First-principles data

PBEsol ΔSCF on r2SCAN+rVV10 geometries run on dried amorphous SiO2, with strained, exposed Si and 1.4 free OH per nm², N atom (in C3H8N; bonded to 2 C, and to Si of the surface) of reacted Zr(NEtMe)4 (split into C9H24N3Zr (on O and Si) and C3H8N (on Si)), coverage 0.69 per nm² (remark: its lab check passed, but had no case like this; one small patch, and a learned potential made the glass; the surface is metastable, as it has a lower form; other products may be lower) finished: N 1s XPS binding energy referred to the vacuum level of the surface before adsorption and calibrated to a single measured peak = 403.43 eV
r2SCAN ΔSCF on r2SCAN+rVV10 geometries run on β-Si3N4(0001) slab terminated by 6.0 NH2 and 6.0 NH per square nanometer of surface, N atom (in C2H7GaN; bonded to 2 H and Ga; accepting 2 H bonds from N, donating an H bond to N) of the adsorbed product of the step N-GaEt2* + NH3 → N-GaEt(NH2)* + C2H6 (earlier: GaEt3 binds at N-H and loses Et as C2H6), θ = 0.67 nm⁻² (remark: its lab check passed, but had no case like this; the product may have lower forms) finished: N 1s XPS binding energy referred to the vacuum level of the surface before adsorption and calibrated to a single measured peak = 401.22 eV, N 1s chemical shift referenced to the substrate's own N 1s line = 0.80 eV, N 1s CLS in the initial-state approximation, relative to the substrate peak = 0.22 eV, N 1s final-state shift vs. the substrate line = 0.58 eV
r2SCAN ΔSCF on r2SCAN+rVV10 geometries run on bare TiN(111), ending in Ti (remark: its lab check passed, but had no case like this) finished: E_B(N 1s) in the bulk (interior line, E_F = 0, calibrated to one experimental peak) = 397.22 eV
RPBE ΔSCF on r2SCAN+rVV10 geometries run on H_fcc/Ru(0001) at θ_H = 1, N atom (in C5H9N2, which has no bond to the surface; bonded to 3 C; one of 2 alike) of reacted 1,3-dimethylimidazol-2-ylidene (turned into C5H9N2 (with H from the slab, with no bond to the surface)), θ = 0.99 nm⁻² (remark: its lab check passed, but had no case like this; other products may be lower; a charge-transfer final state, so the main line may lie higher) finished: N 1s core-level binding energy relative to E_F (calibrated against one experimental peak) = 401.74 eV
RPBE ΔSCF on r2SCAN+rVV10 geometries run on pristine molybdenum (110) substrate, N atom (bonded to N, and to 3 Mo of the surface; one of 2 alike) of intact adsorbed N2, θ = 0.89 nm⁻² finished: N 1s core-level binding energy relative to E_F (calibrated against one experimental peak) = 398.41 eV
LAK ΔSCF on r2SCAN geometries run on amorphous Al2O3 sandwiched between TiN(001) electrodes with 5.2 additional O atoms/nm², N atom (bonded to 5 Ti at 2.09 to 2.26 Å and 1 Al at 2.11 Å; in the electrode's outer plane) in a stack (remark: atoms' shifts narrowly missed their lab check; one small model of the interface; the stack has a lower, rebuilt form) finished: N 1s core-level binding energy referenced to E_F and calibrated against one experimental peak = 396.51 eV, ΔE_B(N 1s) relative to the mean line inside the electrode = -0.73 eV
RPBE ΔSCF on r2SCAN+rVV10 geometries run on pristine iridium (111) substrate, N atom (bonded to 3 F, and to Ir of the surface) of intact adsorbed NF3, θ = 0.98 nm⁻² (remark: its lab check passed, but had no case like this; at best metastable, as a reacted form is lower) finished: N 1s core-level binding energy relative to E_F (calibrated against one experimental peak) = 404.76 eV
HSE06 ΔSCF run on HfO2/nitrided SiO2 bilayer on a (001)-oriented silicon substrate, N atom (bonded to 2 Si at 1.67 to 1.74 Å and 1 Hf at 2.22 Å; 0.1 Å into the amorphous HfO2 from the SiO2/HfO2 interface nearest the channel's lower face) in a stack (remark: atoms' shifts narrowly missed their lab check; one small model of the interface) finished: binding energy of the nitrogen 1s core level with respect to the top of the silicon valence band, calibrated on one measured line = 396.61 eV
HSE06 ΔSCF on r2SCAN+rVV10 geometries run on a-Al2O3 functionalized with OH at 7.2 groups/nm², N atom (bonded to 2 C and Si, and to Al of the surface) of intact adsorbed SiMe2(NMe2)2, θ = 0.90 nm⁻² (remark: its lab check passed, but had no case like this; one small patch, and a learned potential made the glass; the surface is metastable, as it has a lower form) finished: N 1s XPS binding energy referred to the vacuum level of the surface before adsorption and calibrated to a single measured peak = 405.18 eV
HSE06 ΔSCF on r2SCAN+rVV10 geometries run on NH2/H-terminated Si(100)-(2×1) (one of each per dimer, all NH2 on the same side of the dimer row), surface N atom (bonded to 2 H, and to C of the adsorbate; donating an H bond to N; 0.9 Å above the adsorbate-free surface's top heavy atom) beside reacted CO (turned into CH2NO (with NH2 from the slab, on Si)), θ = 0.85 nm⁻² (remark: other products may be lower) finished: N 1s XPS binding energy referred to the vacuum level of the surface before adsorption and calibrated to a single measured peak = 403.56 eV
r2SCAN ΔSCF on r2SCAN+rVV10 geometries run on a-InGaZnO4 functionalized with OH at 6.9 groups/nm², N atom (bonded to 2 C and Hf) of intact adsorbed Hf(NMe2)4, θ = 0.86 nm⁻² (remark: its lab check passed, but had no case like this; one small patch, and a learned potential made the glass; the surface is metastable, as it has a lower form) finished: N 1s XPS binding energy referred to the vacuum level of the surface before adsorption and calibrated to a single measured peak = 402.33 eV
RPBE ΔSCF on r2SCAN+rVV10 geometries run on θ-TaN(0001), with a full layer of NH in the places of the next N, surface N atom (bonded to H and 3 Ta, and to Hf of the adsorbate; 0.1 Å above the adsorbate-free surface's top heavy atom; one of 2 alike) beside the adsorbed product of the step N-H* + HfCl4 → N-HfCl3* + HCl, θ = 1.12 nm⁻² (remark: its lab check passed, but had no case like this; an idealized termination; the slab is probably too thin, so it may be 0.4 eV off; the product may have lower forms) finished: N 1s core-level binding energy relative to E_F (calibrated against one experimental peak) = 397.08 eV, N 1s chemical shift referenced to the substrate's own N 1s line = -0.94 eV
RPBE ΔSCF on r2SCAN+rVV10 geometries run on pristine C54 TiSi2(001), N atom (bonded to 3 H, and to Ti of the surface) of intact adsorbed NH3, θ = 0.64 nm⁻² (remark: its lab check passed, but had no case like this; the thin slab distorts; the surface is metastable, as it has a lower form) finished: N 1s core-level binding energy relative to E_F (calibrated against one experimental peak) = 400.63 eV
r2SCAN ΔSCF on r2SCAN+rVV10 geometries run on AlN(0001) slab with three F adatoms per four first-layer Al atoms (remark: its lab check passed, but had no case like this; the slab has an unscreened polarization field) finished: E_B(N 1s) (interior site ~5 Å deep, E_vac = 0, calibrated to one experimental line) = 403.33 eV
PBEsol ΔSCF on r2SCAN+rVV10 geometries run on bare Rh(111), N atom (bonded to H and 2 C, and to Rh of the surface) of intact adsorbed HNMe2, coverage 1.01 per nm² (remark: its lab check passed, but had no case like this) finished: N 1s core-level binding energy relative to E_F (calibrated against one experimental peak) = 399.92 eV
HSE06 ΔSCF on r2SCAN+rVV10 geometries run on HfO2(001) (monoclinic, aminated, 3.8 bridging NH2 + 3.8 bridging OH per nm²), surface N atom (bonded to 2 H and Hf, and to Si of the adsorbate; donating an H bond to O; 0.6 Å above the adsorbate-free surface's top heavy atom) beside reacted SiMe3Cl (split into C3H9Si (on N) and Cl (on Hf)), θ = 0.95 nm⁻² (remark: its lab check passed, but had no case like this; the surface is metastable, as it has a lower form; other products may be lower) finished: N 1s XPS binding energy referred to the vacuum level of the surface before adsorption and calibrated to a single measured peak = 403.43 eV
r2SCAN ΔSCF on r2SCAN+rVV10 geometries run on bare RuAl(110), N atom (bonded to N) of intact adsorbed N2, coverage 1.00 per nm² (remark: its lab check passed, but had no case like this) finished: N 1s core-level binding energy relative to E_F (calibrated against one experimental peak) = 398.60 eV
PBEsol ΔSCF on r2SCAN+rVV10 geometries run on adsorbate-free Ge(100) with buckled Ge-Ge dimers in a p(2×2) arrangement, N atom (in C2H6N; bonded to 2 C, and to Ge of the surface) of the adsorbed product of the step Hf(NMe2)4 → Hf(NMe2)3* + NMe2*, θ = 0.78 nm⁻² (remark: its lab check passed, but had no case like this; the product may have lower forms) finished: N 1s XPS binding energy referred to the vacuum level of the surface before adsorption and calibrated to a single measured peak = 402.69 eV